| Formula | Space group | System | Theory | Result |
|---|---|---|---|---|
| BaPdSn | No. 198 | (001) surface plane, 14.2 Å thick layer | PBEsol | average nearest-neighbor distance ⟨dNN⟩ 2.763 Å; film thickness (nucleus to nucleus) 12.56 Å; separation of the closest pair of atoms 2.579 Å |
| PdAu2Sn4 | No. 12 | (010) surface plane, 10.4 Å thick layer | r2SCAN | average nearest-neighbor distance ⟨dNN⟩ 2.698 Å; film thickness (nucleus to nucleus) 8.481 Å; separation of the closest pair of atoms 2.657 Å |
| Y2Cu2O5 | No. 12 | (100) surface plane, 11.5 Å thick layer | r2SCAN | average nearest-neighbor distance ⟨dNN⟩ 1.970 Å; film thickness (nucleus to nucleus) 9.896 Å; separation of the closest pair of atoms 1.865 Å |
| LaAlGe | - | film with its surfaces parallel to the (110) planes, ≈8 Å thick, Al → Zn substitution at the outermost Al sites | PBEsol | average nearest-neighbor distance ⟨dNN⟩ 2.667 Å; height difference Δz between the highest and lowest atoms 6.045 Å; first-neighbor distance from a substitutional site to the film's host atoms 2.485 Å |